DFT results

When Sc3Si5 (P-62m) is calculated with PBEsol, the volume is 16.3 Å³/atom.

When ordered Li2TlAlSe1.5S2.5 (P1) is calculated with SCAN+rVV10 (remark: doubtful: it includes the strain energy of another functional's geometry), the formation energy is -1.09 eV/atom.

We ran r2SCAN+D3(BJ) on Cu2ZnO4 (I41/amd) (remark: not the ground state) and found that its largest spin moment on one atom is 1.032 μB.

When a (100) slab of RbMnSe2 (I-4m2) (film 3.9 angstroms in thickness) is calculated with PBEsol, the mean distance to the nearest neighbour is 2.528 Å, the distance between the film's outermost nuclei is 4.720 Å and the shortest distance between two atoms is 2.221 Å.

When a (001) slab of YSeO3F (P21/c) (film 3.5 angstroms in thickness) is calculated with r²SCAN, the surface energy is 0.42 J/m2.

We ran r2SCAN+rVV10 on a neutral Ti vacancy in CoTi2Si2 (P4/mbm) (30-atom cell, from the pure elements) and found that its formation energy is 3.32 eV.

When a Zn substitutional on Pt (site 2 of 3) in Pt5Al (C2/m) (1 out of 30) is calculated with HSE06, the substitution energy is -1.06 eV.

We ran TASK on a Br substitutional on Cl in Ba3Tb2O5Cl2 (I4/mmm) (1 out of 4) and found that its calculated widest gap near the Fermi level is 3.620 eV and its calculated gap between filled and empty levels is 0.994 eV.